Within LAK on r2SCAN geometries, an O atom (bonded to 4 Zn; 3.39 Å from the defect) at interstitial H (charge -1; as a hydroxyl; nearest metals Zn at 2.4 Å, Zn at 2.5 Å, Zn at 2.5 Å, Zn at 2.5 Å and In at 3.1 Å) in amorphous In-Zn-O with In:Zn = 1:2 (remark: such values missed their lab check; a learned potential made the glass; it may ionize in a larger cell; metals trap two of the electrons, and in HSE06 such forms are almost never as stable as charge +1; includes a lasting rearrangement of the glass) is found to have a C_Q (e²qQ/h) of ¹⁷O of 1.31 MHz.
An O atom (bonded to 3 Al at 1.87 to 1.90 Å; 5.0 Å from the defect's centre; 4.5 Å into the amorphous Al2O3 from the other interface) at an O vacancy (charge +2; 6.7 Å into the amorphous Al2O3 from the interface) in a stack of Al2O3 on Si(001) was studied in HSE06 ΔSCF (remark: atoms' shifts narrowly missed their lab check; one small model of the interface; includes a wider rearrangement of the stack; atoms move off their sites), where its O 1s BE shift vs. the same atom without the defect equals 2.43 eV.
A Ga atom (bonded to 5 O; 3.92 Å from the defect) at an O vacancy holding one H (charge +1; as H on metal; the missing O was bonded to 2 Ga and 1 Zn; nearest metals Ga at 1.6 Å, Zn at 1.9 Å, Ga at 2.1 Å, Zn at 3.4 Å and Zn at 3.7 Å) in amorphous Ga-Zn-O with Ga:Zn = 2:1 was studied in HSE06 on r2SCAN geometries (remark: such values missed their lab check; a learned potential made the glass), where its ⁷¹Ga quadrupole coupling constant (C_Q) equals -22.7 MHz.
An F atom (bonded to Cl, and to Ti of the surface) of intact adsorbed ClF3 on hydroxylated (001) surface of anatase TiO2 with 4.7 terminal OH groups per nm² (coverage 0.78 per nm²) was studied in r2SCAN on r2SCAN+rVV10 geometries (remark: the real surface's full reconstruction is left out; partly dissociated, with a bond stretched by over 18%; less sure, as electrons probably drifted into a level that the hole pulls down), where its F Bader charge (core-hole state, incl. hole charge) equals 0.04 e and its adsorbate Bader electron gain in the core-hole state (overstates charge transfer) equals 0.46.
the aqueous reaction of H3PO4 with Si(NH2)2(OH)–NHSiH3 (a molecular model of silicon nitride) to cleave the Si–N linkage (4 further explicit waters, etchant at 1 mol/L, associative path) was studied in ωB97M-V/C-PCM//B3LYP-D4 (remark: this method missed its lab check; probably overstates the barrier, as another protonated group would leave first; ωB97M-V's Si-N barriers are far below those from measured etch rates), where its overall free-energy barrier ΔG‡ (25 °C, largest climb from the reactants or any earlier minimum) equals 35.7 kJ mol⁻¹ and its log10 of the per-bond transition state theory rate in s⁻¹ at 25 °C in 1 M etchant equals 6.5.
interstitial O at the Σ5 (210)[001] symmetric tilt grain boundary in rock-salt TiN (one solute atom per 0.80 nm²) was studied in DFT-r2SCAN (remark: not checked against measurements), where its energy of the solute at its most stable segregation site minus that at an interstitial site in bulk TiN equals -5.43 eV.
Within binary-encounter-Bethe (BEB) theory on G0W0 levels//ωB97X-D3(BJ), gaseous Co(OAc)3 (name: tris(acetato)cobalt) (remark: not checked against measurements) is found to have a 100 eV total electron ionisation (EI) cross-section of 26.8 Å², a 200 eV total electron ionisation (EI) cross-section of 23.1 Å², a 500 eV total electron ionisation (EI) cross-section of 14.6 Å² and a 1000 eV total electron ionisation (EI) cross-section of 9.14 Å².
Si3H8* → SiH3SiH2* + SiH3* on O-precovered, Si-terminated Mo3Si(110) (17.0 O/nm²) (1.35 nm² cell) was studied in optB88-vdW//rev-vdW-DF2 (remark: the same calculation in rev-vdW-DF2 missed its lab check on clean surfaces' barriers; the layer has a lower arrangement that the search missed; the surface itself rearranges; the program warned about an electronic state; counts from the reactant's rearranged layer; the top may be too high, as its layer is in a higher form than the reactant's; the search may have missed a lower arrangement of the layer; may include a further rebuilding of the surface; no saddle, and the path may rise further), where its maximum energy along the proposed reaction path, relative to the gas-phase reactant equals 2.23 eV.
Within harmonic transition-state theory on rev-vdW-DF2, the reaction TiBr4* → TiBr3* + Br* on Al-terminated γ-TiAl(110) precovered with 6.6 C2H5 per nm² (1.37 nm² cell) (remark: this method missed its lab check on clean surfaces' barriers; the barrier may be too high, as the path starts above the reactants' lowest state; the surface itself rearranges; the layer rearranges into a higher form than its reference, and a lower one may exist; may include a further rebuilding of the surface; may be too fast, as any rise to the separated fragments isn't counted) is found to have a log10 of the probability of reaction per impinging gas molecule at 300 °C, provided the layer does not block it of -17.5.
Hf on In's site next to interstitial O in bixbyite In2O3 (Ia-3) (in its lowest form at each charge) was studied in DFT-r2SCAN (remark: the pair may not be bound; the supercell may bias an open shell's anisotropy; not checked against measurements), where its lowest (most negative or least positive) strain derivative of the formation energy among defect orientations, (001) biaxial tension, charge state +2, Fermi level at the valence band maximum equals -123 meV/%, its (dE_f/dε_∥)_max over orientations, (001) biaxial strain, tension positive, q = +2, E_F = E_VBM equals -56 meV/%, its dE_f/dε for uniaxial stress ∥ [110] (ε > 0 in tension, q = +2, E_F = E_VBM, min. over orientations) equals -66 meV/% and its max ∂E_form/∂ε for [110] uniaxial stress, tension positive, maximum taken over orientations, charge state q = +2, ε_F = VBM equals -9 meV/%.
Pca21 ZrO2 with N replacing 3.12% of the anions and Cl replacing 3.12% of the anions (stress-free, Zr32O60N2Cl2 cell, single domain, axis 1 the long one and 3 along the polarization as counted from fluorite) was studied in r2SCAN+rVV10 (remark: not checked against measurements), where its piezoelectric tensor component e33 equals -1.57 C m⁻², its piezoelectric tensor component e31 equals -1.72 C m⁻², its piezoelectric tensor component e32 equals -1.94 C m⁻², its piezoelectric tensor component e15 equals -0.30 C m⁻² and its piezoelectric tensor component e24 equals 0.63 C m⁻².
Within RPBE//rev-vdW-DF2, the reaction 5 MoH2Cp2(g) + Si3H8(g) → Mo5Si3(s) + 10 CpH(g) + 4 H2(g) (remark: this method missed its lab check, putting depositions too far uphill) is found to have a ΔE_elec of reaction of -3.87 eV, a reaction free energy ΔG(T = 200 °C, p_i = 1 bar for each gas) of -9.30 eV, a reaction free energy ΔG(T = 300 °C, p_i = 1 bar for each gas) of -10.47 eV and a reaction free energy ΔG(T = 400 °C, p_i = 1 bar for each gas) of -11.61 eV.
Within DFT-r2SCAN, C substituting for O near the a-HfO2/a-InGaZnO4 interface (0.9 Å into the amorphous InGaZnO4 from interface 1) (remark: one site in one model; one charge is only metastable; includes a wider rearrangement of the stack; the same calculation in HSE06 missed its lab check) is found to have a (+4/+3) charge transition level above the a-InGaZnO4 VBM of 3.21 eV, a (+2/+1) charge transition level above the a-InGaZnO4 VBM of 4.11 eV, a (+2/0) charge transition level above the a-InGaZnO4 VBM of 2.82 eV, a (0/-1) charge transition level above the a-InGaZnO4 VBM of 3.60 eV and a (0/-2) charge transition level above the a-InGaZnO4 VBM of 2.82 eV.
an ordinary bond between two As atoms in the near-interface region of Al2O3 on (001)-oriented, As-terminated GaAs (1.5 Å into the GaAs from interface 2, the lower As-terminated (001) face of GaAs against Al2O3, total charge +1, reaction: among the atoms of As-H-As, a step that breaks As-H, As-As and O-Al and forms As-As, As-Al and O-H) was studied in HISS (remark: one path at one site in one model; a more direct path may be much lower; an end point may not be fully relaxed; more than one step, with one saddle converged; not checked against measurements), where its forward reaction barrier equals 2.78 eV.
missing O atom with 2 H atoms added, near the boundary of amorphous HfO2 on amorphous SiO2 (1.2 Å into the amorphous HfO2 from interface 1) was studied in DFT-HSE06 (remark: one site in one model), where its total spin magnetisation in charge state +1 equals 1 Bohr magnetons and its maximum Hirshfeld spin moment on a single atom (Hf), charge state +1 equals 0.34 Bohr magnetons.
a perovskite BaTiO3 supercell of 8 formula units with 1 Ti replaced by Zn and another 2 by Nb (lowest arrangement found, stress-free, space group Cm, pseudocubic axes a ≤ b ≤ c) was studied in DFT (LDA) (remark: not checked against measurements), where its a-axis lattice constant equals 3.982 Å, its unit-cell dimension b equals 3.982 Å, its cell parameter along the c axis equals 3.986 Å, its unit-cell volume per formula unit (V/Z) equals 63.21 Å^3, its average inter-octahedral bond angle at the shared anions equals 175.4 degrees and its largest departure of a unit-cell angle from 90° equals 0.1 degrees.
The band of the symmetric N-C stretch of CH3 bonded to N (one mode per cell) at the reacting site before the step NMe2* + H* → HNMe2 (earlier: HNMe2 dissociates at a bond to H) on Ir(111) with no preadsorbed species (1.0 nm² cell) was studied in DFT-PBEsol, where its mean length of the bonds involved in the stretch equals 1.464 Å.
Within DFT (LDA), perovskite-type LaLuO3 ((110) film at 0% biaxial strain, space group P-1, pseudocubic axes a ≤ b, single domain at 0 K and fixed strain) (remark: not checked against measurements) is found to have a large-signal ε_r (E ⊥ film plane, ±1 MV/cm) of 31.6, a P(1 MV/cm) − P(0) along the film normal of 2.71 μC/cm2 and an energy-storage density W at 1 MV/cm normal to the film of 1.36 J/cm³.
Within DFT-r2SCAN, an O atom (bonded to 1 In, 1 Ga and 2 Zn; 2.79 Å from the defect) at an O vacancy holding one H (charge -1; as H on metal; the missing O was bonded to 1 In, 1 Ga and 1 Zn; nearest metals Zn at 1.7 Å, In at 2.0 Å, Ga at 2.6 Å, Ga at 3.4 Å and Ga at 3.6 Å) in melt-quenched amorphous InGaZnO4 (quench rate 3 K/ps) (remark: such values missed their lab check; a learned potential made the glass; metals trap two of the electrons, and in HSE06 such forms are almost never as stable as charge +1) is found to have a C_Q (e²qQ/h) of ¹⁷O of 1.61 MHz and an EFG asymmetry parameter η of 0.74.
Within PW6B95-D3(BJ)//ωB97X-D3(BJ), gaseous Rh(NH2)F5 (remark: spin-contaminated) is found to have an energy of the quartet relative to the doublet of 4.2 kJ/mol.
the reaction MoH2Cp2* → MoHCp2* + H* on Si-terminated tetragonal MoSi2(112) precovered with 7.3 H per nm² (1.65 nm² cell) was studied in harmonic transition-state theory on optB88-vdW//rev-vdW-DF2 (remark: the same calculation in rev-vdW-DF2 missed its lab check on clean surfaces' barriers; the surface itself rearranges; any barrier to entering the layer is left out; may be too fast, as any rise to the separated fragments isn't counted), where its log10 of the probability of reaction per impinging gas molecule at 300 °C, provided the layer does not block it equals 0.0.
Within DFT-r2SCAN, crystalline InGaZnO4 (R3m) containing 7.7×10²⁰ cm⁻³ of substitutional Lu on 6.25% of the Ga positions (crystal with Ga and Zn in separate layers, periodic array of neutral dopants, at the undoped r2SCAN lattice, no spin-orbit coupling) (remark: not checked against measurements) is found to have a no. of free carriers per dopant (host conduction or valence band) of 0.00.
Within BEEF-vdW on rescaled rev-vdW-DF2 geometries, the Mo(100) slab with a single Ir-for-Mo substitution at 4.6 Å depth (remark: the same calculation in rev-vdW-DF2 missed its lab check on pure metals) is found to have a ΔE_sub (Ir from Ir(s), Mo to Mo(s)) of 0.08 eV.
Within rev-vdW-DF2//r2SCAN+rVV10, the etch step *ReBr3 + *Br → ReBr4(g) (the Re is an adatom, and takes Br from the terrace) on Re(0001) with its terrace covered by 3.8 Br per nm² (1.05 nm² cell) (remark: not checked against measurements; a structure isn't fully relaxed; other bonds change too; the saddle covers only part of the step) is found to have a backward barrier from an intermediate of 0.86 eV.